{"formula": "Bi2Si3O9", "sg": "P6_3/m", "case": "Ru replacing Bi (Ru_Bi), 1 out of 4", "xc": "vdW-DF-cx", "M_tot per cell [μB]": 1, "maximum local spin moment [μB]": 0.776}